First-principles data

PBEsol gives ordered Ga0.5Al0.25In0.25P0.75As0.25 (Cm) a polycrystalline shear modulus in the Voigt-Reuss-Hill approximation of 42.20 GPa, a Hill Young's modulus EH of 106.9 GPa, a mixing energy relative to Ga2Al2P3As and Ga2In2P3As in the Cmm2 structure of 4.562 meV/atom, a Voigt-Reuss-Hill Poisson ratio ν_VRH of 0.267, a theoretical Vickers hardness (Hv, empirical model) of 6.372 GPa and a longitudinal wave speed cL in a polycrystal of 5.600 km s⁻¹.
PET-OMat-S+D3(BJ) (machine-learned potential) gives MgHg2Te3 (Cc) a polycrystalline shear modulus in the Voigt-Reuss-Hill approximation of 11.80 GPa, a Hill Young's modulus EH of 32.09 GPa, a Voigt-Reuss-Hill Poisson ratio ν_VRH of 0.360, a longitudinal wave speed cL in a polycrystal of 2.877 km s⁻¹, a transverse elastic wave velocity in the polycrystal of 1.347 km s⁻¹ and a Debye temperature from elastic constants of 138.8 K.
SevenNet-0 (machine-learned potential) gives CaLaPTe (R3m) a polycrystalline shear modulus in the Voigt-Reuss-Hill approximation of 25.09 GPa, a Hill Young's modulus EH of 64.81 GPa, an elastic constant C11 of 84.22 GPa, an elastic constant C12 of 34.16 GPa, an elastic constant C13 of 37.94 GPa and an elastic constant C33 of 78.13 GPa.
SevenNet-0 (machine-learned potential) gives Mg2Y2Pd8SnPb3 (Cm) a polycrystalline shear modulus in the Voigt-Reuss-Hill approximation of 11.38 GPa, a Hill Young's modulus EH of 32.73 GPa, a highest zone-center phonon frequency of the computed cell of 235.7 cm^-1, a mixing energy relative to MgYPd4Sn2 and MgYPd4Pb2 in the R-3m structure of -2.572 meV/atom, a Voigt-Reuss-Hill Poisson ratio ν_VRH of 0.439 and a longitudinal wave speed cL in a polycrystal of 3.272 km s⁻¹.
MACE-MPA-0 (machine-learned potential) predicts that Y2Co2In (C2/c) has a polycrystalline shear modulus in the Voigt-Reuss-Hill approximation of 34.51 GPa, a Hill Young's modulus EH of 89.64 GPa, a highest zone-center phonon frequency of the computed cell of 248.2 cm^-1, a Voigt-Reuss-Hill Poisson ratio ν_VRH of 0.299, a longitudinal wave speed cL in a polycrystal of 4.216 km s⁻¹ and a transverse elastic wave velocity in the polycrystal of 2.259 km s⁻¹.
PET-OMat-S (machine-learned potential) gives ordered Mg0.5Hg0.25Zn0.25Se0.25S0.75 (Cm) a polycrystalline shear modulus in the Voigt-Reuss-Hill approximation of 20.32 GPa, a Hill Young's modulus EH of 54.12 GPa, a highest zone-center phonon frequency of the computed cell of 329.6 cm^-1, a mixing energy relative to Mg2HgZnSe4 and Mg2HgZnS4 in the I-42m structure of 3.933 meV/atom, a Voigt-Reuss-Hill Poisson ratio ν_VRH of 0.332 and a longitudinal wave speed cL in a polycrystal of 4.373 km s⁻¹.
MACE-MPA-0 (machine-learned potential) predicts that ordered Sc4CTe0.5Se0.5S (C2/m) has a polycrystalline shear modulus in the Voigt-Reuss-Hill approximation of 39.05 GPa, a Hill Young's modulus EH of 97.04 GPa, a highest zone-center phonon frequency of the computed cell of 487.8 cm^-1, a mixing energy relative to Sc4CSeS and Sc4CTeS in the Imma structure of -0.140 meV/atom, a Voigt-Reuss-Hill Poisson ratio ν_VRH of 0.243 and a longitudinal wave speed cL in a polycrystal of 5.572 km s⁻¹.
HSE06 gives Al2Ga4P5As (P1) a polycrystalline shear modulus in the Voigt-Reuss-Hill approximation of 53.32 GPa, a Hill Young's modulus EH of 132.6 GPa, a mixing energy relative to Ga6P5As and Al6P5As in the C2 structure of 3.961 meV/atom, a Voigt-Reuss-Hill Poisson ratio ν_VRH of 0.243, a theoretical Vickers hardness (Hv, empirical model) of 8.051 GPa and a longitudinal wave speed cL in a polycrystal of 6.485 km s⁻¹.
PET-OMat-S (machine-learned potential) predicts that MnIr3 (P63/mmc) (remark: not the ground state) has a polycrystalline shear modulus in the Voigt-Reuss-Hill approximation of 133.5 GPa, a Hill Young's modulus EH of 330.3 GPa, an elastic constant C11 of 401.8 GPa, an elastic constant C12 of 83.11 GPa, an elastic constant C13 of 126.6 GPa and an elastic constant C33 of 410.5 GPa.
MACE-MPA-0 (machine-learned potential) predicts that CaFePN (P4/nmm) has a polycrystalline shear modulus in the Voigt-Reuss-Hill approximation of 81.19 GPa, a Hill Young's modulus EH of 206.6 GPa, an elastic constant C11 of 220.5 GPa, an elastic constant C12 of 105.6 GPa, an elastic constant C13 of 99.06 GPa and an elastic constant C33 of 333.3 GPa.
PBEsol gives NaLiTe (P4/nmm) a polycrystalline shear modulus in the Voigt-Reuss-Hill approximation of 15.01 GPa, a Hill Young's modulus EH of 37.51 GPa, an elastic constant C11 of 52.30 GPa, an elastic constant C12 of 6.87 GPa and an elastic constant C13 of 16.05 GPa.
PET-MAD-S 1.6 (machine-learned potential) predicts that ordered SrPdSi0.5Ge2.5 (Amm2) has a polycrystalline shear modulus in the Voigt-Reuss-Hill approximation of 31.57 GPa, a Hill Young's modulus EH of 83.08 GPa, a highest zone-center phonon frequency of the computed cell of 311.0 cm^-1, a mixing energy relative to SrPdSi3 and SrPdGe3 in the I4mm structure of 0.731 meV/atom, a Voigt-Reuss-Hill Poisson ratio ν_VRH of 0.316 and a longitudinal wave speed cL in a polycrystal of 4.288 km s⁻¹.